At the PET-MAD-S 1.6 (machine-learned potential) level, Ti3InAl2 (space group P4/mmm) shows a G_VRH of 63.42 GPa, a Hill Young's modulus EH of 158.6 GPa, a C11 of 200.7 GPa, a C12 of 40.02 GPa, a C13 of 80.32 GPa and a C33 of 151.9 GPa.
At the HSE06 level, a neutral Ga vacancy in YAu2GaAl (space group P4/nmm) (30-atom cell, from the pure elements) (remark: doubtful: it includes the strain energy of another functional's geometry) shows a ΔEf of 1.5 eV.
At the HSE06 level, a neutral Sc(Y) center in LaYSc2O6 (space group Pmn2_1) (40-atom supercell) shows a computed maximum bandgap in the neighbourhood of the Fermi energy of 6.086 eV and a computed energy separation between the highest filled and lowest empty states of 6.086 eV.
At the r2SCAN+D3(BJ) level, Au2As4OF23 (space group P1) shows an a-axis length of 5.825 Å, a unit cell dimension b of 8.405 Å and a c of 8.711 Å.